Relaxed structures from a DFT study of these cases:
- W on Ga's site with added H near the interface of amorphous Al2O3 on β-Ga2O3(-201)
- W on Ga's site near the interface of amorphous Al2O3 on β-Ga2O3(-201)

They can include metastable forms and reference structures, such as a clean host or a free molecule. Learned potentials proposed many of the starting structures, and made any amorphous part.

A periodic cell (Al48Ga59HO162W), relaxed in r2SCAN:
271
Lattice="10.5862 0 0 0.3246 10.5813 0 0 0 25.3893" pbc="T T T"
Al 0.461 9.911 0.001
Ga 3.7 6.687 0.14
Ga 6.001 8.657 0.129
Ga 9.846 2.247 0.283
Ga 7.844 0.11 0.408
O 3.533 4.87 0.584
Ga 1.828 4.104 0.686
O 5.478 6.946 0.791
O 0.925 2.525 1.001
O 7.631 9.047 1.041
O 6.258 4.007 1.115
O 0.459 5.437 1.113
O 4.789 9.893 1.101
O 9.596 0.424 1.158
O 3.943 1.853 1.158
O 8.447 6.115 1.17
O 6.69 1.411 1.262
O 2.647 7.632 1.319
O 10.512 8.448 1.318
O 1.866 10.37 1.282
O 8.832 3.363 1.415
Ga 4.438 3.791 1.902
Ga 6.492 5.896 2.014
Ga 2.085 1.526 2.117
Ga 8.727 7.99 2.177
Ga 3.237 9.239 2.162
Ga 1.074 7.127 2.271
Ga 5.088 0.774 2.369
Ga 7.307 2.873 2.466
O 2.628 3.441 2.526
Ga 9.422 4.911 2.49
Ga 10.853 10.065 2.601
O 4.951 5.296 3.089
O 3.327 0.415 3.238
O 7.147 7.353 3.172
O 5.498 2.542 3.28
O 7.678 4.634 3.347
O 9.922 6.695 3.273
O 1.513 8.808 3.413
O 0.653 1.011 3.486
O 2.075 5.958 3.498
O 4.29 8.182 3.451
O 9.283 9.418 3.476
O 6.475 10.254 3.496
O 8.35 1.756 3.624
O 10.535 3.883 3.591
Ga 3.787 6.472 3.931
Ga 1.733 4.178 4.017
Ga 5.998 8.539 4
Ga 7.814 0.086 4.149
Ga 10.056 2.214 4.17
O 2.401 2.567 4.905
Ga 3.17 0.796 5.085
Ga 5.439 2.675 5.128
Ga 9.791 6.928 5.129
Ga 7.578 4.818 5.188
Ga 1.411 9.052 5.243
O 4.935 0.998 5.66
O 7.112 3.122 5.736
O 9.279 5.253 5.733
O 3.061 9.658 5.744
O 0.864 7.373 5.766
O 3.678 6.643 5.862
O 5.861 8.741 5.894
O 7.699 0.284 6.001
O 9.925 2.403 6.034
O 4.324 3.835 6.026
O 1.497 4.551 5.971
O 6.421 5.991 5.956
O 8.617 8.079 5.96
O 10.812 10.232 6.045
H 2.295 1.406 6.692
W 2.631 3.131 6.87
Ga 1.905 6.279 6.942
Ga 4.09 8.433 6.873
Ga 6.246 10.519 6.939
Ga 8.089 2.059 7.012
Ga 10.253 4.201 7.009
Ga 4.875 5.448 6.985
Ga 7.054 7.524 6.966
Ga 9.227 9.603 6.997
Ga 0.42 1.161 7.169
O 2.545 7.827 7.931
O 6.51 1.488 7.988
O 8.713 3.603 8.017
O 3.115 5.01 7.975
O 0.353 5.698 8.021
O 5.271 7.172 7.973
O 7.45 9.265 7.992
O 4.719 9.93 7.97
O 9.271 0.81 8.057
O 0.843 2.913 8.077
O 5.891 4.354 8.247
O 8.079 6.451 8.229
O 10.258 8.55 8.246
O 1.514 0.071 8.328
O 3.671 2.227 8.324
Ga 3.243 0.473 8.82
Ga 5.41 2.683 8.825
Ga 7.574 4.794 8.83
Ga 9.768 6.874 8.813
Ga 1.376 8.943 8.805
Ga 5.148 7.291 9.84
Ga 9.162 0.941 9.919
Ga 0.757 3.086 9.943
Ga 2.959 5.178 9.852
Ga 7.323 9.396 9.856
O 0.279 1.386 10.447
O 2.47 3.505 10.436
O 4.646 5.622 10.434
O 6.838 7.717 10.427
O 9.011 9.831 10.437
O 5.836 0.027 10.611
O 8.002 2.158 10.646
O 3.979 8.481 10.61
O 3.106 0.663 10.662
O 5.272 2.804 10.676
O 10.17 4.287 10.653
O 7.447 4.928 10.692
O 1.803 6.371 10.651
O 9.644 7.02 10.677
O 1.233 9.101 10.661
Ga 4.627 10.008 11.649
Ga 1.335 0.298 11.657
Ga 6.457 1.558 11.671
Ga 3.513 2.44 11.691
Ga 8.632 3.698 11.698
Ga 5.673 4.567 11.72
Ga 0.236 5.805 11.708
Ga 7.863 6.665 11.721
Ga 2.439 7.894 11.673
Ga 10.062 8.757 11.683
O 10.684 10.306 12.646
O 4.718 1.197 12.73
O 1.963 1.838 12.654
O 4.111 3.987 12.681
O 6.299 6.098 12.713
O 8.507 8.197 12.68
O 2.858 9.629 12.684
O 7.503 0.471 12.842
O 9.696 2.604 12.843
O 6.906 3.328 12.755
O 9.09 5.442 12.789
O 0.666 7.548 12.798
O 5.667 8.933 12.837
O 1.281 4.703 12.854
O 3.444 6.869 12.949
Ga 9.2 0.926 13.368
Ga 0.801 3.03 13.413
Ga 7.349 9.377 13.429
Ga 2.946 5.177 13.47
Ga 5.139 7.297 13.482
Al 4.652 1.226 14.537
Al 2.774 9.75 14.457
Al 6.866 3.403 14.557
Al 9.116 5.514 14.612
Al 0.549 7.653 14.618
O 4.435 10.166 14.944
O 6.281 1.777 15.006
O 1.278 0.274 15.145
O 8.529 3.891 15.082
O 10.756 5.982 15.12
O 9.07 0.999 15.198
O 0.724 2.948 15.237
O 5.646 4.554 15.222
O 2.15 8.251 15.171
O 2.863 5.069 15.275
O 7.991 6.697 15.324
O 5.312 7.392 15.322
O 7.246 9.509 15.263
O 3.507 2.328 15.358
O 9.97 8.769 15.404
Al 6.415 6.095 15.945
Al 1.839 1.737 16.024
Al 7.287 0.691 16.128
Al 4.047 3.912 16.108
Al 9.621 2.751 16.229
Al 5.546 9.069 16.174
Al 10.486 10.37 16.183
Al 8.449 8.303 16.437
Al 1.338 5.158 16.452
Al 2.325 8.319 16.985
O 5.625 0.142 17.06
O 0.095 1.395 17.131
O 7.955 2.274 17.064
O 10.456 4.188 17.2
O 8.707 10.211 17.24
O 1.485 6.786 17.34
O 6.735 8.081 17.337
O 3.935 9.06 17.26
O 2.629 4.167 17.43
O 6.92 5.247 17.403
O 1.028 9.48 17.447
O 2.592 1.05 17.551
O 5.076 3.513 17.671
O 9.3 7.183 17.704
Al 4.075 0.149 17.922
Al 6.958 3.403 18.105
Al 1.063 0.442 18.295
Al 8.206 5.931 18.369
Al 3.786 4.102 18.731
Al 0.317 7.399 18.696
Al 7.79 0.53 18.832
Al 10.211 4.092 18.936
O 8.455 4.246 18.998
Al 6.621 8.261 19.115
O 6.616 1.901 19.167
O 10.711 5.73 19.567
O 2.101 7.902 19.598
O 4.358 0.436 19.666
O 4.147 5.552 19.657
O 7.475 6.797 19.722
O 4.917 8.336 19.699
O 7.541 9.621 19.706
O 9.155 0.68 19.877
O 0.471 2.866 19.872
O 10.291 8.576 19.905
O 1.173 0.162 19.958
O 3.47 2.925 20.006
Al 3.602 7.172 20.108
Al 5.2 2.054 20.273
Al 1.224 9.084 20.842
Al 4.411 9.702 20.794
Al 10.536 1.26 20.905
Al 1.937 3.065 20.857
Al 9.057 9.583 20.863
O 5.798 3.711 20.951
Al 5.005 5.286 21.341
Al 0.336 5.797 21.319
Al 7.983 6.469 21.393
O 1.654 4.635 21.731
O 9.244 5.217 21.834
O 4.101 6.865 21.786
O 2.913 9.403 21.756
O 8.645 8.004 21.926
O 10.6 10.21 21.904
O 5.398 1.456 21.963
O 1.572 1.806 21.975
O 0.891 7.33 21.97
O 6.405 6.209 22.074
O 5.549 9.301 22.077
O 9.497 2.184 22.226
O 8.15 10.539 22.292
Al 6.172 0.052 22.729
Al 5.604 3.124 22.742
O 4.27 4.381 22.756
Al 5.493 7.624 22.815
Al 8.895 3.712 22.88
Al 9.271 0.607 23.194
Al 2.64 4.708 23.264
O 7.197 3.679 23.46
Al 3.1 9.385 23.543
Al 1.732 1.701 23.704
Al 0.985 7.354 23.705
Al 8.636 8.229 23.681
O 6.923 7.931 23.989
O 3.062 0.497 24.085
O 2.074 3.357 24.237
O 2.208 6.168 24.168
O 9.888 6.988 24.241
O 4.274 8.139 24.179
O 0.226 0.961 24.318
O 1.529 8.928 24.251
O 5.296 2.39 24.38
O 9.733 4.09 24.41
O 9.406 9.681 24.387
O 6.225 10.469 24.49
O 8.257 1.638 24.655
Al 4.511 0.937 25.089
Al 6.842 2.857 25.109
Al 9.656 5.599 25.313

A periodic cell (Al48Ga59HO162W, charge +2, net moment 2 μB), relaxed in r2SCAN:
271
Lattice="10.5862 0 0 0.3246 10.5813 0 0 0 25.3893" pbc="T T T"
Al 0.465 9.945 0.004
Ga 5.979 8.678 0.11
Ga 3.685 6.66 0.187
Ga 9.887 2.271 0.318
Ga 7.837 0.141 0.399
Ga 1.69 4.25 0.4
O 3.372 4.862 0.836
O 5.445 6.946 0.801
O 0.987 2.698 1.096
O 6.211 4.013 1.149
O 0.395 5.525 1.069
O 7.599 9.087 1.053
O 4.771 9.937 1.109
O 9.598 0.477 1.176
O 3.883 1.905 1.23
O 8.386 6.134 1.152
O 6.655 1.418 1.271
O 2.627 7.68 1.289
O 10.494 8.497 1.308
O 1.857 10.434 1.308
O 8.833 3.377 1.425
Ga 6.464 5.876 2
Ga 4.347 3.753 2.057
Ga 3.224 9.27 2.133
Ga 2.084 1.6 2.196
Ga 1.039 7.176 2.204
Ga 8.697 8.024 2.165
Ga 5.095 0.77 2.379
Ga 9.381 4.95 2.449
Ga 7.278 2.887 2.451
Ga 10.848 10.117 2.602
O 4.949 5.293 3.138
O 2.79 3.183 3.196
O 9.899 6.716 3.245
O 7.135 7.347 3.161
O 3.326 0.37 3.281
O 5.508 2.515 3.315
O 7.666 4.632 3.342
O 2.07 6.046 3.434
O 1.506 8.841 3.396
O 0.639 1.076 3.495
O 4.27 8.215 3.469
O 9.283 9.435 3.468
O 6.451 10.261 3.539
O 8.31 1.768 3.612
O 10.512 3.951 3.577
Ga 3.795 6.495 3.923
Ga 1.657 4.361 3.999
Ga 6.002 8.525 3.992
Ga 7.809 0.088 4.142
Ga 10.002 2.273 4.094
Ga 3.2 0.5 5.098
Ga 5.411 2.613 5.145
Ga 9.745 6.893 5.098
Ga 7.55 4.778 5.173
Ga 1.349 8.945 5.203
O 4.863 0.969 5.742
O 9.252 5.223 5.715
O 0.842 7.279 5.736
O 7.061 3.099 5.759
O 1.531 4.487 5.91
O 3.685 6.601 5.859
O 5.867 8.703 5.893
O 2.988 9.486 5.894
O 7.693 0.263 5.994
O 2.026 1.614 5.994
O 9.853 2.432 5.968
O 4.275 3.822 5.991
O 6.427 5.973 5.951
O 8.619 8.059 5.952
O 10.789 10.15 6.004
Ga 0.381 1.165 6.933
Ga 1.907 6.259 6.936
Ga 4.158 8.29 6.908
Ga 6.282 10.46 6.942
Ga 8.08 2.027 7
W 2.707 3.247 7.017
Ga 10.215 4.172 6.976
Ga 4.917 5.425 6.988
Ga 7.09 7.486 6.971
Ga 9.235 9.566 7.011
H 2.405 10.109 7.225
O 9.333 0.778 8
O 6.549 1.424 8.002
O 0.919 2.843 7.985
O 8.727 3.555 8.018
O 3.156 5.069 7.993
O 0.368 5.629 7.986
O 5.317 7.116 7.993
O 2.567 7.751 7.961
O 7.487 9.224 7.992
O 4.772 9.828 7.971
O 2.03 10.485 8.097
O 5.908 4.297 8.221
O 8.11 6.398 8.209
O 10.306 8.486 8.223
O 3.771 2.101 8.253
Ga 5.471 2.629 8.848
Ga 7.585 4.755 8.832
Ga 9.789 6.815 8.811
Ga 3.41 0.397 8.895
Ga 1.399 8.816 8.867
Ga 9.197 0.922 9.878
Ga 0.788 3.05 9.893
Ga 2.987 5.189 9.892
Ga 5.174 7.282 9.875
Ga 7.341 9.385 9.867
O 0.36 1.313 10.311
O 2.513 3.475 10.35
O 4.687 5.603 10.432
O 6.875 7.696 10.414
O 9.046 9.811 10.396
O 5.828 0.019 10.583
O 8.03 2.13 10.612
O 10.209 4.257 10.607
O 1.814 6.389 10.631
O 3.99 8.483 10.602
O 3.113 0.644 10.661
O 5.294 2.782 10.677
O 7.471 4.903 10.681
O 9.673 7 10.662
O 1.261 9.114 10.657
Ga 1.343 0.301 11.667
Ga 6.482 1.54 11.673
Ga 3.532 2.441 11.688
Ga 8.661 3.675 11.674
Ga 5.703 4.55 11.734
Ga 0.254 5.789 11.7
Ga 7.888 6.646 11.723
Ga 2.455 7.893 11.706
Ga 10.072 8.751 11.685
Ga 4.646 9.997 11.693
O 1.966 1.851 12.609
O 10.691 10.313 12.613
O 4.724 1.179 12.721
O 6.931 3.302 12.739
O 4.12 3.983 12.658
O 6.327 6.084 12.706
O 8.528 8.185 12.665
O 2.873 9.627 12.686
O 7.526 0.44 12.813
O 9.732 2.575 12.789
O 1.316 4.689 12.815
O 9.123 5.423 12.764
O 0.692 7.554 12.787
O 5.701 8.905 12.824
O 3.477 6.852 12.935
Ga 9.209 0.92 13.368
Ga 0.813 3.033 13.41
Ga 7.375 9.357 13.443
Ga 2.964 5.17 13.478
Ga 5.166 7.278 13.493
Al 4.668 1.215 14.541
Al 2.792 9.743 14.468
Al 6.887 3.39 14.552
Al 9.135 5.508 14.604
Al 0.563 7.652 14.622
O 4.458 10.15 14.931
O 6.3 1.762 14.984
O 1.293 0.275 15.129
O 8.554 3.88 15.051
O 0.191 5.976 15.099
O 9.081 0.995 15.188
O 0.736 2.944 15.223
O 5.664 4.544 15.202
O 2.167 8.242 15.169
O 3.52 2.322 15.346
O 2.879 5.063 15.273
O 8.005 6.691 15.304
O 5.326 7.381 15.324
O 7.263 9.501 15.266
O 9.98 8.77 15.394
Al 6.433 6.082 15.935
Al 1.85 1.735 16.018
Al 7.297 0.694 16.131
Al 4.062 3.904 16.105
Al 9.633 2.751 16.222
Al 5.558 9.063 16.181
Al 10.491 10.367 16.184
Al 8.457 8.304 16.437
Al 1.352 5.16 16.455
O 7.961 2.283 17.044
Al 2.339 8.316 16.988
O 5.635 0.147 17.051
O 0.107 1.394 17.119
O 10.464 4.189 17.185
O 8.718 10.217 17.241
O 1.491 6.788 17.337
O 6.743 8.085 17.338
O 3.948 9.063 17.26
O 2.64 4.168 17.427
O 6.937 5.246 17.391
O 1.038 9.477 17.443
O 2.604 1.05 17.545
O 5.091 3.518 17.659
O 9.305 7.192 17.698
Al 4.089 0.155 17.922
Al 6.971 3.406 18.095
Al 1.076 0.443 18.287
Al 8.216 5.934 18.366
Al 3.806 4.111 18.722
Al 0.318 7.411 18.688
Al 7.785 0.525 18.836
Al 10.21 4.095 18.921
O 8.458 4.245 18.993
Al 6.622 8.259 19.116
O 6.622 1.905 19.16
O 10.695 5.74 19.551
O 2.104 7.905 19.604
O 4.368 0.439 19.669
O 4.171 5.558 19.657
O 7.479 6.795 19.719
O 4.921 8.332 19.715
O 7.538 9.621 19.713
O 0.462 2.859 19.849
O 9.139 0.677 19.897
O 10.299 8.578 19.918
O 1.166 0.166 19.953
O 3.489 2.931 19.996
Al 3.602 7.17 20.112
Al 5.213 2.058 20.274
Al 1.939 3.057 20.808
Al 1.232 9.099 20.837
Al 4.409 9.705 20.792
Al 10.529 1.266 20.897
Al 9.057 9.589 20.862
O 5.817 3.714 20.96
Al 5.032 5.293 21.328
Al 0.328 5.813 21.297
Al 7.987 6.482 21.389
O 1.664 4.648 21.659
O 9.247 5.231 21.842
O 4.081 6.852 21.802
O 2.909 9.416 21.762
O 1.572 1.813 21.945
O 8.647 8.02 21.917
O 10.601 10.23 21.924
O 5.402 1.47 21.975
O 0.914 7.314 21.993
O 6.408 6.232 22.074
O 5.528 9.311 22.097
O 9.497 2.202 22.237
O 8.142 10.527 22.329
Al 6.156 0.06 22.741
Al 5.612 3.135 22.745
O 4.297 4.406 22.763
Al 5.482 7.629 22.817
Al 8.897 3.731 22.886
Al 2.654 4.754 23.149
Al 9.262 0.638 23.199
O 7.199 3.704 23.481
Al 3.107 9.398 23.545
Al 1.743 1.71 23.661
Al 0.98 7.365 23.721
Al 8.625 8.295 23.657
O 6.92 7.956 23.994
O 3.055 0.52 24.098
O 2.07 3.397 24.14
O 2.184 6.111 24.223
O 9.867 7.045 24.235
O 4.265 8.138 24.196
O 1.532 8.942 24.265
O 0.242 1.029 24.36
O 5.271 2.423 24.402
O 9.757 4.13 24.418
O 9.41 9.728 24.41
O 6.201 10.496 24.506
O 8.257 1.677 24.682
Al 4.488 0.979 25.117
Al 6.824 2.885 25.115
Al 9.58 5.66 25.277

A periodic cell (Al48Ga59HO162W, charge +1, net moment 3 μB), relaxed in r2SCAN:
271
Lattice="10.5862 0 0 0.3246 10.5813 0 0 0 25.3893" pbc="T T T"
Al 0.463 9.945 0.008
Ga 5.975 8.684 0.112
Ga 3.682 6.661 0.197
Ga 9.879 2.268 0.324
Ga 7.83 0.146 0.403
Ga 1.689 4.245 0.418
O 3.374 4.862 0.825
O 5.446 6.95 0.788
O 7.603 9.085 1.04
O 0.981 2.688 1.083
O 6.204 4.021 1.148
O 0.397 5.526 1.062
O 8.387 6.138 1.149
O 4.767 9.95 1.103
O 9.593 0.476 1.169
O 3.875 1.911 1.233
O 6.647 1.43 1.256
O 2.62 7.692 1.279
O 10.494 8.498 1.305
O 1.853 10.436 1.304
O 8.814 3.386 1.405
Ga 6.458 5.882 2.002
Ga 4.338 3.762 2.075
Ga 3.22 9.277 2.141
Ga 2.076 1.607 2.208
Ga 1.042 7.18 2.214
Ga 8.695 8.027 2.169
Ga 5.081 0.787 2.397
Ga 7.265 2.897 2.459
Ga 9.375 4.953 2.455
Ga 10.844 10.117 2.605
O 4.944 5.312 3.119
O 7.128 7.356 3.15
O 2.767 3.202 3.179
O 9.898 6.72 3.245
O 3.319 0.378 3.288
O 5.502 2.522 3.318
O 7.663 4.638 3.342
O 2.074 6.046 3.421
O 1.505 8.846 3.395
O 0.626 1.08 3.479
O 4.271 8.215 3.452
O 9.274 9.441 3.458
O 6.453 10.259 3.517
O 8.312 1.76 3.58
O 10.514 3.943 3.554
Ga 3.792 6.498 3.938
Ga 1.651 4.372 4.038
Ga 5.997 8.53 3.996
Ga 7.801 0.093 4.143
Ga 9.994 2.275 4.095
Ga 3.198 0.523 5.117
Ga 9.75 6.893 5.107
Ga 5.395 2.65 5.169
Ga 7.553 4.778 5.183
Ga 1.357 8.957 5.209
O 4.879 0.973 5.726
O 7.083 3.088 5.737
O 9.25 5.229 5.717
O 0.84 7.297 5.74
O 4.314 3.91 5.91
O 1.443 4.546 5.906
O 6.436 5.988 5.94
O 3.68 6.635 5.853
O 8.62 8.063 5.949
O 5.869 8.712 5.888
O 2.998 9.494 5.891
O 7.692 0.258 5.987
O 1.991 1.608 5.972
O 9.828 2.417 5.951
O 10.787 10.153 6
Ga 0.379 1.18 6.93
Ga 1.899 6.258 6.938
Ga 4.156 8.293 6.912
Ga 6.279 10.477 6.949
Ga 8.093 2.037 6.992
W 2.677 3.259 7.01
Ga 10.246 4.179 6.976
Ga 4.911 5.405 6.956
Ga 7.086 7.491 6.966
Ga 9.234 9.573 7.003
H 2.407 10.127 7.234
O 9.332 0.768 7.999
O 6.59 1.419 8.01
O 0.829 2.841 7.989
O 8.723 3.572 8.007
O 3.156 5.098 7.983
O 0.366 5.651 8.015
O 5.318 7.112 7.986
O 2.561 7.762 7.963
O 7.487 9.224 7.991
O 4.778 9.819 7.98
O 2.034 10.495 8.106
O 5.912 4.307 8.225
O 8.102 6.417 8.219
O 10.297 8.506 8.236
O 3.835 2.067 8.261
Ga 5.481 2.628 8.825
Ga 7.587 4.763 8.82
Ga 9.784 6.831 8.811
Ga 3.422 0.418 8.89
Ga 1.398 8.831 8.861
Ga 9.2 0.909 9.868
Ga 0.785 3.033 9.865
Ga 2.987 5.173 9.864
Ga 5.175 7.266 9.859
Ga 7.342 9.375 9.858
O 0.356 1.302 10.334
O 2.504 3.467 10.359
O 4.68 5.596 10.441
O 6.869 7.692 10.426
O 9.04 9.806 10.412
O 5.834 0.006 10.591
O 8.042 2.116 10.624
O 10.219 4.238 10.624
O 1.824 6.368 10.646
O 3.998 8.462 10.614
O 3.113 0.625 10.671
O 5.308 2.779 10.676
O 7.478 4.899 10.681
O 9.674 6.994 10.67
O 1.262 9.101 10.661
Ga 1.347 0.289 11.667
Ga 6.485 1.533 11.663
Ga 3.534 2.43 11.671
Ga 8.668 3.664 11.668
Ga 5.705 4.536 11.72
Ga 0.261 5.771 11.691
Ga 7.891 6.635 11.719
Ga 2.46 7.876 11.7
Ga 10.075 8.74 11.685
Ga 4.647 9.984 11.684
O 1.977 1.835 12.624
O 10.696 10.297 12.628
O 4.73 1.171 12.721
O 6.938 3.296 12.741
O 4.126 3.966 12.663
O 6.33 6.069 12.71
O 8.53 8.174 12.675
O 2.875 9.612 12.691
O 7.522 0.439 12.826
O 9.729 2.572 12.808
O 1.312 4.685 12.834
O 9.126 5.416 12.771
O 0.694 7.544 12.791
O 5.697 8.901 12.838
O 3.475 6.845 12.95
Ga 9.211 0.911 13.363
Ga 0.818 3.02 13.404
Ga 7.375 9.351 13.436
Ga 2.97 5.156 13.472
Ga 5.169 7.266 13.486
Al 4.67 1.212 14.533
Al 6.889 3.385 14.545
Al 2.795 9.734 14.466
Al 9.139 5.5 14.601
Al 0.566 7.645 14.616
O 4.458 10.15 14.94
O 6.3 1.76 14.993
O 1.296 0.262 15.139
O 8.552 3.875 15.065
O 0.192 5.973 15.109
O 9.083 0.989 15.19
O 0.739 2.933 15.224
O 5.667 4.536 15.207
O 2.169 8.236 15.173
O 2.882 5.054 15.273
O 8.01 6.682 15.311
O 5.332 7.375 15.324
O 7.266 9.495 15.265
O 3.524 2.315 15.352
O 9.985 8.761 15.397
Al 6.435 6.074 15.931
Al 1.854 1.727 16.017
Al 7.303 0.684 16.126
Al 4.065 3.899 16.104
Al 9.638 2.743 16.221
Al 5.562 9.057 16.177
Al 10.496 10.361 16.181
Al 8.46 8.298 16.434
Al 1.355 5.155 16.452
Al 2.341 8.311 16.986
O 5.642 0.138 17.059
O 0.109 1.385 17.122
O 7.968 2.269 17.058
O 10.47 4.182 17.187
O 8.723 10.208 17.239
O 1.497 6.782 17.344
O 6.748 8.081 17.34
O 3.95 9.056 17.261
O 2.643 4.165 17.43
O 6.935 5.244 17.395
O 1.039 9.468 17.449
O 2.606 1.043 17.547
O 5.092 3.514 17.663
O 9.308 7.189 17.701
Al 4.093 0.149 17.921
Al 6.973 3.403 18.096
Al 1.077 0.436 18.288
Al 8.214 5.936 18.367
Al 3.807 4.11 18.724
Al 0.321 7.413 18.689
Al 7.79 0.531 18.827
Al 10.213 4.097 18.921
O 8.461 4.246 18.992
Al 6.625 8.263 19.116
O 6.623 1.907 19.165
O 10.698 5.741 19.554
O 2.105 7.906 19.609
O 4.367 0.439 19.668
O 4.172 5.558 19.657
O 7.48 6.798 19.721
O 4.922 8.334 19.713
O 7.541 9.626 19.709
O 9.143 0.681 19.89
O 0.465 2.863 19.853
O 10.299 8.579 19.919
O 1.168 0.168 19.955
O 3.488 2.932 20
Al 3.605 7.171 20.111
Al 5.213 2.059 20.277
Al 1.939 3.06 20.815
Al 1.231 9.099 20.843
Al 4.41 9.707 20.793
Al 10.529 1.269 20.899
Al 9.056 9.596 20.863
O 5.816 3.715 20.963
Al 5.031 5.295 21.332
Al 0.327 5.815 21.301
Al 7.987 6.488 21.392
O 1.665 4.652 21.663
O 9.243 5.234 21.839
O 4.084 6.855 21.799
O 2.911 9.419 21.764
O 8.645 8.025 21.919
O 10.6 10.233 21.921
O 5.398 1.471 21.976
O 1.572 1.816 21.95
O 0.91 7.319 21.993
O 6.407 6.234 22.075
O 5.536 9.312 22.088
O 9.495 2.205 22.233
O 8.142 10.539 22.319
Al 6.157 0.063 22.742
Al 5.609 3.134 22.753
O 4.294 4.407 22.763
Al 5.482 7.634 22.82
Al 8.893 3.732 22.888
Al 9.259 0.642 23.203
Al 2.652 4.756 23.158
O 7.195 3.704 23.485
Al 3.105 9.404 23.55
Al 1.741 1.715 23.67
Al 0.98 7.368 23.724
Al 8.625 8.292 23.664
O 6.919 7.959 23.991
O 3.055 0.525 24.099
O 2.066 3.402 24.144
O 2.189 6.123 24.215
O 9.867 7.042 24.233
O 4.266 8.148 24.189
O 1.528 8.948 24.26
O 0.239 1.028 24.355
O 5.269 2.421 24.404
O 9.757 4.136 24.409
O 9.411 9.727 24.402
O 6.199 10.496 24.502
O 8.257 1.673 24.672
Al 4.489 0.976 25.132
Al 6.82 2.884 25.131
Al 9.582 5.658 25.281
